Relaxed structures from a DFT study of MoF6 adsorbed on Si-terminated Mo3Si(110) precovered with 3.0 N(CH3)2 per nm²

They can include metastable forms and reference structures, such as a clean host or a free molecule. Learned potentials proposed many of the starting structures, and made any amorphous part.

A slab (C8F6H24Mo49N4Si24, net moment 1.5 μB), relaxed in rev-vdW-DF2 with the first 32 atoms held:
115
Lattice="11.9807 0 0 -3.9936 11.2955 0 0 0 27.5" pbc="T T F"
Si 5.99 0 6
Si 9.984 1.412 6
Si 1.997 2.824 6
Si 5.99 4.236 6
Si -1.997 5.648 6
Si 1.997 7.06 6
Si 5.99 8.472 6
Si -1.997 9.884 6
Mo 0.499 0.706 6.865
Mo 3.494 0.706 6.865
Mo -0.499 3.53 6.865
Mo 8.486 3.53 6.865
Mo 4.493 6.354 6.865
Mo 7.488 6.354 6.865
Mo 0.499 9.178 6.865
Mo 3.494 9.178 6.865
Mo 7.987 0.706 7.729
Mo 5.99 2.118 7.729
Mo 3.994 3.53 7.729
Mo 1.997 4.942 7.729
Mo 0 6.354 7.729
Mo -1.997 7.766 7.729
Mo 7.987 9.178 7.729
Mo 5.99 10.589 7.729
Mo 1.498 2.118 8.594
Mo 10.483 2.118 8.594
Mo 6.489 4.942 8.594
Mo 9.485 4.942 8.594
Mo 2.496 7.766 8.594
Mo 5.491 7.766 8.594
Mo -1.498 10.589 8.594
Mo 1.498 10.589 8.594
Si 0.007 0.001 9.441
Si 3.992 1.407 9.425
Si 7.998 2.835 9.45
Si -0.004 4.233 9.435
Si 7.986 7.056 9.438
Si -0.009 8.475 9.438
Si 4.006 9.876 9.425
Si 3.983 5.635 9.466
Mo 9.452 0.624 10.34
Mo 6.555 0.801 10.279
Mo 5.452 3.476 10.337
Mo 2.54 3.579 10.347
Mo 1.452 6.285 10.337
Mo -1.478 6.464 10.305
Mo -2.563 9.085 10.338
Mo 6.589 9.26 10.303
Mo 1.974 0.681 11.14
Mo 9.987 3.525 11.121
Mo 6.005 6.365 11.124
Mo 3.982 7.746 11.149
Mo 2 9.167 11.109
Mo 0.009 10.578 11.119
Mo 0 2.088 11.156
Mo 7.993 4.95 11.176
Mo 4.41 2.003 11.989
Mo 0.466 4.81 12.01
Mo 4.402 10.46 11.996
Mo 7.551 2.224 12.144
Mo -0.371 7.891 12.139
Mo 3.544 5.019 12.161
Mo 8.396 7.646 12.247
Mo 7.582 10.706 12.246
Si 6.041 0.095 12.63
Si -1.879 5.714 12.639
Si 5.995 8.568 12.608
Si 9.951 1.417 12.743
Si -1.976 9.8 12.664
Si 5.99 4.199 12.759
Si 1.983 6.986 12.79
Si 2.035 2.802 12.858
N 8.816 1.843 14.144
N 4.902 4.742 14.139
N 0.858 7.572 14.146
H 5.448 6.788 14.195
H 1.548 9.576 14.239
H 9.284 3.907 14.313
F 8.24 7.691 14.402
F 7.66 10.606 14.422
N 1.676 2.324 14.502
H 4.494 11.062 14.543
H 3.21 0.876 14.577
H 4.501 2.719 14.635
H -0.105 3.44 14.571
H 0.289 5.581 14.622
C 8.967 3.071 14.948
C 5.184 5.983 14.884
C 1.169 8.797 14.911
C 8.485 0.736 15.068
C 4.553 3.703 15.122
C 0.41 6.554 15.117
C 2.394 1.275 15.202
C 0.475 2.74 15.194
H 1.723 0.439 15.449
H -0.17 1.865 15.414
H 7.995 3.328 15.402
H 4.287 6.285 15.45
H 0.255 9.162 15.406
H 7.482 0.892 15.498
H -0.561 6.85 15.548
F 6.043 8.809 15.524
H 3.572 3.923 15.57
H 6.019 5.839 15.592
H 1.938 8.587 15.676
F -2.243 9.431 15.708
H 9.701 2.924 15.758
Mo 7.88 9.12 15.84
H 9.232 0.68 15.879
H 5.319 3.66 15.918
H 1.152 6.448 15.928
H 2.831 1.646 16.15
H 0.707 3.238 16.157
F 8.032 7.763 17.136
F 7.582 10.454 17.141

A slab (C8F6H24Mo49N4Si24, net moment 1.9 μB), relaxed in rev-vdW-DF2 with the first 32 atoms held:
115
Lattice="11.9807 0 0 -3.9936 11.2955 0 0 0 27.5" pbc="T T F"
Si 5.99 0 6
Si 9.984 1.412 6
Si 1.997 2.824 6
Si 5.99 4.236 6
Si -1.997 5.648 6
Si 1.997 7.06 6
Si 5.99 8.472 6
Si -1.997 9.884 6
Mo 0.499 0.706 6.865
Mo 3.494 0.706 6.865
Mo -0.499 3.53 6.865
Mo 8.486 3.53 6.865
Mo 4.493 6.354 6.865
Mo 7.488 6.354 6.865
Mo 0.499 9.178 6.865
Mo 3.494 9.178 6.865
Mo 7.987 0.706 7.729
Mo 5.99 2.118 7.729
Mo 3.994 3.53 7.729
Mo 1.997 4.942 7.729
Mo 0 6.354 7.729
Mo -1.997 7.766 7.729
Mo 7.987 9.178 7.729
Mo 5.99 10.589 7.729
Mo 1.498 2.118 8.594
Mo 10.483 2.118 8.594
Mo 6.489 4.942 8.594
Mo 9.485 4.942 8.594
Mo 2.496 7.766 8.594
Mo 5.491 7.766 8.594
Mo -1.498 10.589 8.594
Mo 1.498 10.589 8.594
Si 3.996 1.413 9.433
Si 7.979 2.832 9.433
Si 0.011 4.23 9.422
Si 4.002 5.65 9.443
Si 7.982 7.051 9.436
Si 0.009 8.481 9.45
Si 3.994 9.877 9.434
Si 7.977 11.279 9.461
Mo 9.444 0.633 10.332
Mo 6.512 0.811 10.292
Mo 5.427 3.442 10.343
Mo 2.587 3.614 10.299
Mo 1.458 6.275 10.341
Mo -1.438 6.448 10.283
Mo -2.535 9.121 10.337
Mo 6.536 9.225 10.357
Mo 2.014 0.719 11.113
Mo -0.012 2.099 11.14
Mo 9.987 3.521 11.103
Mo 7.985 4.926 11.143
Mo 2.002 9.177 11.117
Mo 5.967 6.32 11.163
Mo 3.997 7.737 11.157
Mo 0.005 10.597 11.17
Mo 0.4 4.804 11.993
Mo 8.413 7.662 12.007
Mo 4.464 10.464 12.009
Mo 7.621 2.236 12.101
Mo -0.442 7.872 12.146
Mo 4.408 1.991 12.214
Mo 3.575 5.069 12.208
Mo 7.556 10.696 12.152
Si 6.115 0.072 12.632
Si 2 2.918 12.611
Si -1.944 5.743 12.637
Si 6.039 4.165 12.745
Si 1.965 7.079 12.732
Si 9.961 1.344 12.789
Si -1.993 9.859 12.758
Si 6.03 8.445 12.868
N 0.839 7.492 14.141
N -3.047 10.459 14.14
H 1.584 1.189 14.204
N 8.864 1.938 14.157
H 9.583 3.93 14.258
H 1.29 9.56 14.306
F 4.302 2.057 14.351
F 3.583 4.956 14.389
H 0.513 5.418 14.54
N 5.668 8.039 14.531
H 3.846 9.091 14.516
F 6.044 4.241 14.553
H 8.468 8.459 14.642
H 4.26 11.252 14.616
H 7.22 6.622 14.732
C 1.266 0.394 14.885
C 9.212 3.146 14.928
C 0.982 8.723 14.943
C 8.415 0.917 15.123
C 0.515 6.387 15.067
C 8.552 9.44 15.127
C 4.467 8.491 15.202
C 6.446 7.117 15.34
H 0.374 0.737 15.435
H 0.008 8.971 15.398
H 8.319 3.517 15.456
H -0.485 6.542 15.505
H 3.867 7.623 15.54
H 2.081 0.214 15.609
H 7.467 1.232 15.589
H 7.578 9.695 15.574
H 9.997 2.915 15.672
Mo 4.34 3.614 15.707
H 5.793 6.348 15.773
H 1.718 8.584 15.752
H 9.178 0.774 15.911
H 1.269 6.33 15.872
H -2.668 9.374 15.927
H 4.698 9.108 16.093
H 6.94 7.632 16.187
F 2.659 3.12 16.367
F 5.554 2.535 16.648
F 4.439 5.071 16.943

A slab (C8F6H24Mo49N4Si24, net moment 1.9 μB), relaxed in rev-vdW-DF2 with the first 32 atoms held:
115
Lattice="11.9807 0 0 -3.9936 11.2955 0 0 0 27.5" pbc="T T F"
Si 5.99 0 6
Si 9.984 1.412 6
Si 1.997 2.824 6
Si 5.99 4.236 6
Si -1.997 5.648 6
Si 1.997 7.06 6
Si 5.99 8.472 6
Si -1.997 9.884 6
Mo 0.499 0.706 6.865
Mo 3.494 0.706 6.865
Mo -0.499 3.53 6.865
Mo 8.486 3.53 6.865
Mo 4.493 6.354 6.865
Mo 7.488 6.354 6.865
Mo 0.499 9.178 6.865
Mo 3.494 9.178 6.865
Mo 7.987 0.706 7.729
Mo 5.99 2.118 7.729
Mo 3.994 3.53 7.729
Mo 1.997 4.942 7.729
Mo 0 6.354 7.729
Mo -1.997 7.766 7.729
Mo 7.987 9.178 7.729
Mo 5.99 10.589 7.729
Mo 1.498 2.118 8.594
Mo 10.483 2.118 8.594
Mo 6.489 4.942 8.594
Mo 9.485 4.942 8.594
Mo 2.496 7.766 8.594
Mo 5.491 7.766 8.594
Mo -1.498 10.589 8.594
Mo 1.498 10.589 8.594
Si 3.994 1.409 9.419
Si 7.994 2.84 9.447
Si -0.003 4.235 9.434
Si 7.98 7.056 9.441
Si -0.005 8.473 9.435
Si 4.005 9.868 9.427
Si -3.99 11.29 9.437
Si 3.986 5.642 9.477
Mo 9.454 0.629 10.325
Mo 6.552 0.804 10.271
Mo 5.449 3.48 10.341
Mo 2.539 3.577 10.341
Mo 1.459 6.284 10.341
Mo -1.471 6.462 10.303
Mo -2.556 9.082 10.329
Mo 6.583 9.257 10.318
Mo 1.976 0.683 11.128
Mo 9.988 3.524 11.116
Mo 2.002 9.165 11.11
Mo 0.012 10.574 11.109
Mo -0.002 2.088 11.153
Mo 7.998 4.955 11.176
Mo 6.003 6.37 11.161
Mo 3.99 7.746 11.18
Mo 4.402 1.985 11.978
Mo 0.473 4.803 12.015
Mo 4.408 10.483 11.978
Mo 7.553 2.234 12.131
Mo -0.372 7.891 12.138
Mo 3.514 4.969 12.18
Mo 8.405 7.643 12.221
Mo 7.586 10.716 12.218
Si 6.042 0.095 12.617
Si -1.87 5.707 12.635
Si 9.936 1.404 12.743
Si 5.981 8.547 12.686
Si -1.971 9.809 12.654
Si 5.991 4.195 12.755
Si 1.982 6.98 12.796
Si 2.02 2.779 12.86
N 8.793 1.864 14.131
N 4.852 4.603 14.141
N 0.846 7.572 14.146
H 1.498 9.589 14.23
H 9.331 3.911 14.305
H 5.116 6.679 14.253
F 8.343 7.733 14.375
F 7.667 10.593 14.393
H 3.237 0.818 14.524
N 1.691 2.253 14.502
F 5.829 8.648 14.507
H 4.397 11.099 14.528
H 4.608 2.533 14.569
H 0.295 5.578 14.636
H -0.034 3.444 14.663
C 8.976 3.087 14.936
C 5.017 5.835 14.928
C 1.14 8.804 14.905
C 8.416 0.773 15.054
C 2.376 1.138 15.13
C 4.593 3.505 15.086
C 0.402 6.557 15.123
H 1.706 0.268 15.246
C 0.489 2.644 15.208
H -0.209 1.787 15.303
H 8.009 3.38 15.379
H 0.222 9.153 15.406
H 7.41 0.961 15.466
H -0.575 6.846 15.544
H 3.606 3.636 15.553
H 5.901 5.785 15.587
H 4.121 5.988 15.553
H 1.916 8.611 15.669
Mo 7.528 9.035 15.723
H 9.695 2.913 15.754
H 9.147 0.69 15.875
H 5.374 3.489 15.869
H 1.14 6.466 15.94
H 2.742 1.413 16.139
H 0.719 3.006 16.23
F -2.736 9.392 16.403
F 7.132 7.544 16.82
F 6.489 10.185 16.808

A slab (C8F6H24Mo49N4Si24, net moment 1.5 μB), relaxed in rev-vdW-DF2 with the first 32 atoms held:
115
Lattice="11.9807 0 0 -3.9936 11.2955 0 0 0 27.5" pbc="T T F"
Si 5.99 0 6
Si 9.984 1.412 6
Si 1.997 2.824 6
Si 5.99 4.236 6
Si -1.997 5.648 6
Si 1.997 7.06 6
Si 5.99 8.472 6
Si -1.997 9.884 6
Mo 0.499 0.706 6.865
Mo 3.494 0.706 6.865
Mo -0.499 3.53 6.865
Mo 8.486 3.53 6.865
Mo 4.493 6.354 6.865
Mo 7.488 6.354 6.865
Mo 0.499 9.178 6.865
Mo 3.494 9.178 6.865
Mo 7.987 0.706 7.729
Mo 5.99 2.118 7.729
Mo 3.994 3.53 7.729
Mo 1.997 4.942 7.729
Mo 0 6.354 7.729
Mo -1.997 7.766 7.729
Mo 7.987 9.178 7.729
Mo 5.99 10.589 7.729
Mo 1.498 2.118 8.594
Mo 10.483 2.118 8.594
Mo 6.489 4.942 8.594
Mo 9.485 4.942 8.594
Mo 2.496 7.766 8.594
Mo 5.491 7.766 8.594
Mo -1.498 10.589 8.594
Mo 1.498 10.589 8.594
Si 11.972 0.004 9.437
Si 4.006 1.404 9.426
Si 7.994 2.825 9.441
Si -0.001 4.231 9.425
Si 4.005 5.659 9.45
Si 7.983 7.057 9.435
Si 3.992 9.879 9.438
Si -0.011 8.459 9.467
Mo 9.418 0.613 10.338
Mo 6.589 0.788 10.303
Mo 5.459 3.447 10.34
Mo 2.562 3.625 10.278
Mo 1.459 6.3 10.337
Mo -1.453 6.402 10.347
Mo -2.541 9.109 10.337
Mo 6.51 9.288 10.305
Mo 2 0.696 11.109
Mo 0.009 2.106 11.119
Mo 9.962 3.506 11.14
Mo 5.994 6.349 11.121
Mo 2.012 9.188 11.124
Mo -0.011 10.569 11.149
Mo 7.988 4.912 11.156
Mo 4 7.774 11.176
Mo 4.403 1.988 11.996
Mo 0.418 4.826 11.988
Mo 8.454 7.634 12.01
Mo 3.559 5.048 12.144
Mo 7.617 10.717 12.139
Mo 7.582 2.233 12.245
Mo -0.45 7.841 12.163
Mo 4.403 10.47 12.247
Si 5.995 0.096 12.607
Si 2.049 2.92 12.629
Si 6.11 8.538 12.64
Si 10.005 1.329 12.663
Si 5.96 4.241 12.743
Si 1.999 7.022 12.759
Si -2.011 9.808 12.791
Si -1.957 5.628 12.859
N 4.826 4.665 14.144
N 0.912 7.564 14.14
N -3.133 10.401 14.147
H 1.566 1.104 14.236
H 1.459 9.61 14.195
H 5.298 6.728 14.316
F 7.66 2.132 14.422
F 4.244 10.515 14.402
H 4.499 2.587 14.541
N 9.675 5.147 14.504
H -0.771 3.698 14.564
H 0.517 5.54 14.635
H 7.906 6.28 14.597
H 8.265 8.415 14.629
C 1.179 0.331 14.908
C 4.98 5.891 14.95
C 1.194 8.805 14.884
C 4.497 3.557 15.067
C 0.568 6.524 15.123
C 8.394 9.389 15.121
C 10.389 4.086 15.19
C 8.474 5.554 15.201
H 0.266 0.704 15.4
H 9.716 3.245 15.418
H 7.818 4.679 15.387
H 4.01 6.149 15.407
H 0.296 9.109 15.448
F 6.036 0.339 15.521
H 3.495 3.712 15.5
H -0.412 6.74 15.575
H 2.028 8.661 15.594
H 7.427 9.693 15.553
H 1.944 0.116 15.677
F 9.732 0.954 15.72
Mo 7.874 0.647 15.841
H 5.715 5.741 15.759
H 5.247 3.499 15.876
H 1.337 6.482 15.916
H -2.843 9.28 15.931
H -1.163 4.441 16.148
H 8.705 6.015 16.181
F 7.573 1.983 17.139
F 4.025 10.586 17.138

A slab (C8F6H24Mo49N4Si24, net moment 0.8 μB), relaxed in rev-vdW-DF2 with the first 32 atoms held:
115
Lattice="11.9807 0 0 -3.9936 11.2955 0 0 0 27.5" pbc="T T F"
Si 5.99 0 6
Si 9.984 1.412 6
Si 1.997 2.824 6
Si 5.99 4.236 6
Si -1.997 5.648 6
Si 1.997 7.06 6
Si 5.99 8.472 6
Si -1.997 9.884 6
Mo 0.499 0.706 6.865
Mo 3.494 0.706 6.865
Mo -0.499 3.53 6.865
Mo 8.486 3.53 6.865
Mo 4.493 6.354 6.865
Mo 7.488 6.354 6.865
Mo 0.499 9.178 6.865
Mo 3.494 9.178 6.865
Mo 7.987 0.706 7.729
Mo 5.99 2.118 7.729
Mo 3.994 3.53 7.729
Mo 1.997 4.942 7.729
Mo 0 6.354 7.729
Mo -1.997 7.766 7.729
Mo 7.987 9.178 7.729
Mo 5.99 10.589 7.729
Mo 1.498 2.118 8.594
Mo 10.483 2.118 8.594
Mo 6.489 4.942 8.594
Mo 9.485 4.942 8.594
Mo 2.496 7.766 8.594
Mo 5.491 7.766 8.594
Mo -1.498 10.589 8.594
Mo 1.498 10.589 8.594
Si 0 0.005 9.449
Si 4 1.408 9.434
Si 7.988 2.829 9.447
Si 0.006 4.232 9.437
Si 7.992 7.055 9.432
Si 0.001 8.476 9.446
Si 4.001 9.88 9.434
Si 3.995 5.653 9.45
Mo 6.554 0.794 10.299
Mo 2.556 3.616 10.296
Mo -1.436 6.439 10.295
Mo 6.551 9.265 10.302
Mo 9.445 0.639 10.357
Mo 5.448 3.46 10.354
Mo 1.457 6.284 10.355
Mo -2.538 9.107 10.351
Mo 1.999 0.696 11.124
Mo 9.989 3.519 11.123
Mo 5.993 6.343 11.123
Mo 2.002 9.169 11.118
Mo 0.004 2.104 11.164
Mo 7.991 4.925 11.159
Mo 3.994 7.749 11.163
Mo 0.006 10.578 11.157
Mo 4.427 1.983 12.032
Mo 0.439 4.813 12.039
Mo 8.418 7.624 12.023
Mo 4.43 10.457 12.03
Mo 7.587 2.239 12.161
Mo 3.579 5.051 12.165
Mo -0.4 7.893 12.151
Mo 7.581 10.703 12.164
Si 6.076 0.085 12.648
Si 2.079 2.901 12.649
Si -1.915 5.731 12.645
Si 6.069 8.548 12.653
Si 9.984 1.368 12.791
Si 5.986 4.189 12.776
Si 1.986 7.008 12.787
Si -1.995 9.829 12.769
N 8.833 1.893 14.149
N 4.842 4.681 14.147
N 0.833 7.565 14.132
N -3.137 10.317 14.136
H 1.435 1.059 14.284
H 9.478 3.913 14.278
H 5.383 6.727 14.298
H 1.491 9.58 14.261
H 4.375 2.634 14.568
H 0.324 5.539 14.603
H 8.377 8.274 14.569
H 4.374 11.155 14.61
C 1.145 0.229 14.936
C 9.104 3.119 14.933
C 1.132 8.779 14.916
C 5.104 5.892 14.95
C 8.44 0.84 15.109
C 4.457 3.604 15.087
C 0.398 6.524 15.088
C 8.461 9.248 15.08
F 0.662 3.298 15.417
H 8.168 3.461 15.406
H 0.217 9.122 15.426
H 0.246 0.522 15.498
H 7.452 1.075 15.538
H 3.484 3.832 15.545
H 4.194 6.159 15.512
H -0.595 6.775 15.495
H 7.484 9.481 15.533
H 1.959 0.038 15.656
H 9.849 2.919 15.717
H 5.921 5.71 15.673
H 1.901 8.565 15.68
H 9.185 0.772 15.921
H 5.217 3.506 15.883
H 1.119 6.439 15.917
H -2.763 9.157 15.88
F 2.125 2.061 17.239
F -0.555 1.906 17.308
Mo 0.718 3.31 17.328
F -0.674 4.579 17.282
F 1.998 4.704 17.256
F 0.74 3.312 19.187

A slab (C8H24Mo48N4Si24), relaxed in rev-vdW-DF2 with the first 32 atoms held:
108
Lattice="11.9807 0 0 -3.9936 11.2955 0 0 0 27.5" pbc="T T F"
Si 5.99 0 6
Si 9.984 1.412 6
Si 1.997 2.824 6
Si 5.99 4.236 6
Si -1.997 5.648 6
Si 1.997 7.06 6
Si 5.99 8.472 6
Si -1.997 9.884 6
Mo 0.499 0.706 6.865
Mo 3.494 0.706 6.865
Mo -0.499 3.53 6.865
Mo 8.486 3.53 6.865
Mo 4.493 6.354 6.865
Mo 7.488 6.354 6.865
Mo 0.499 9.178 6.865
Mo 3.494 9.178 6.865
Mo 7.987 0.706 7.729
Mo 5.99 2.118 7.729
Mo 3.994 3.53 7.729
Mo 1.997 4.942 7.729
Mo 0 6.354 7.729
Mo -1.997 7.766 7.729
Mo 7.987 9.178 7.729
Mo 5.99 10.589 7.729
Mo 1.498 2.118 8.594
Mo 10.483 2.118 8.594
Mo 6.489 4.942 8.594
Mo 9.485 4.942 8.594
Mo 2.496 7.766 8.594
Mo 5.491 7.766 8.594
Mo -1.498 10.589 8.594
Mo 1.498 10.589 8.594
Si 3.996 1.4 9.434
Si 7.988 2.825 9.437
Si 0.006 4.228 9.429
Si 4 5.658 9.43
Si 7.986 7.05 9.431
Si 0.006 8.484 9.447
Si 3.991 9.878 9.434
Si 7.976 11.289 9.476
Mo 9.447 0.637 10.343
Mo 6.545 0.799 10.308
Mo 5.447 3.434 10.328
Mo 2.569 3.616 10.304
Mo 1.437 6.29 10.337
Mo -1.436 6.446 10.286
Mo -2.539 9.123 10.336
Mo 6.533 9.229 10.342
Mo 2.01 0.718 11.128
Mo 9.987 3.52 11.119
Mo 7.984 4.92 11.139
Mo 5.968 6.33 11.137
Mo 2 9.174 11.127
Mo 0.003 2.11 11.173
Mo 3.988 7.738 11.153
Mo 0.006 10.592 11.167
Mo 0.425 4.831 12.015
Mo 8.405 7.656 11.992
Mo 4.454 10.451 12.011
Mo 4.463 2.045 12.116
Mo 7.606 2.243 12.149
Mo 3.53 5.016 12.119
Mo -0.435 7.883 12.149
Mo 7.522 10.646 12.171
Si -1.949 5.744 12.63
Si 6.083 0.08 12.653
Si 2.068 2.904 12.661
Si 5.945 4.162 12.701
Si 9.984 1.342 12.781
Si 1.964 7.037 12.76
Si -2.003 9.853 12.758
Si 6.027 8.456 12.857
N 0.802 7.531 14.149
H 1.4 1.14 14.243
N 8.863 1.916 14.158
H 9.542 3.92 14.242
N -3.081 10.377 14.168
H 1.355 9.572 14.284
N 5.692 7.958 14.527
H 0.36 5.491 14.581
H 7.258 6.548 14.605
H 8.524 8.344 14.635
H 4.318 11.217 14.618
H 3.961 9.141 14.67
C 1.172 0.314 14.925
C 9.176 3.137 14.917
C 0.995 8.764 14.931
H 5.66 5.894 15.033
C 8.443 0.888 15.124
C 0.418 6.465 15.091
C 6.314 6.793 15.116
H 3.717 7.427 15.084
C 8.573 9.321 15.139
C 4.435 8.277 15.159
H 8.267 3.504 15.424
H 0.031 9.073 15.371
H 0.277 0.579 15.513
H -0.574 6.681 15.523
H 2.025 0.18 15.618
H 7.48 1.169 15.582
H 7.594 9.517 15.604
H 9.953 2.934 15.68
H 1.718 8.602 15.751
H 9.205 0.769 15.917
H 1.163 6.388 15.904
H -2.629 9.268 15.924
H 6.524 6.96 16.19
H 4.574 8.508 16.234
